Computed values

When gadolinium zirconate (#12) is calculated with DFT (r2SCAN), the elastic stiffness constant C11 is 264 GPa, the elastic stiffness constant C12 is 99.4 GPa, the elastic stiffness constant C13 is 97.9 GPa, the elastic stiffness constant C22 is 116 GPa, the elastic stiffness constant C23 is 75.4 GPa and the elastic stiffness constant C33 is 155 GPa.

We ran r2SCAN+rVV10 on iron(II) thiocyanate (#12) and found that its elastic stiffness constant C11 is 136 GPa, its elastic stiffness constant C12 is 15.8 GPa, its elastic stiffness constant C13 is 8.9 GPa, its elastic stiffness constant C22 is 43.9 GPa, its elastic stiffness constant C23 is 12.7 GPa and its elastic stiffness constant C33 is 27.2 GPa.

When Mg7Sn2Bi2 (#65) is calculated with DFT (r2SCAN), the elastic stiffness constant C44 is 28.2 GPa, the elastic stiffness constant C55 is 13.6 GPa and the elastic stiffness constant C66 is 19.1 GPa.

We ran DFT (r2SCAN) on Ag3(O2)F2 (#12) and found that its elastic stiffness constant C11 is 102 GPa, its elastic stiffness constant C12 is 89.7 GPa, its elastic stiffness constant C13 is 64.5 GPa, its elastic stiffness constant C22 is 116 GPa, its elastic stiffness constant C23 is 72.7 GPa and its elastic stiffness constant C33 is 58.0 GPa.

We ran DFT (r2SCAN) on AgAu3Sn3 (R-3) and found that its elastic stiffness constant C15 is -5.5 GPa.

When Heusler Co2ZrSn is calculated with DFT (r2SCAN), the elastic stiffness constant C11 is 255 GPa, the elastic stiffness constant C12 is 116 GPa and the elastic stiffness constant C44 is 102 GPa.

When Ba8AuP5 (I-4) is calculated with r2SCAN+rVV10, the elastic stiffness constant C11 is 71.7 GPa, the elastic stiffness constant C12 is 15.6 GPa, the elastic stiffness constant C13 is 16.4 GPa, the elastic stiffness constant C33 is 73.1 GPa, the elastic stiffness constant C44 is 17.1 GPa and the elastic stiffness constant C66 is 14.3 GPa.

We ran DFT (r2SCAN) on TbFe2Si2 (#139) and found that its elastic stiffness constant C11 is 194 GPa, its elastic stiffness constant C12 is 110 GPa, its elastic stiffness constant C13 is 81.9 GPa, its elastic stiffness constant C33 is 246 GPa, its elastic stiffness constant C44 is 78.0 GPa and its elastic stiffness constant C66 is 102 GPa.